Simulation summary

formula; space group; method; states at Fermi level with spin-orbit coupling [per eV per atom]; cohesive energy with spin-orbit coupling [eV/atom]
Y2Pt6B; R-3m; r2SCAN; 0.25; 6.03